Computed values

Within r2SCAN, tetragonal Pt4CuAg [I-4m2] (remark: doubtful: it includes the strain energy of another functional's geometry) is found to have an energy of mixing from Pt2Ag and Pt2Cu in the Fd-3m structure of 5.547 meV/atom.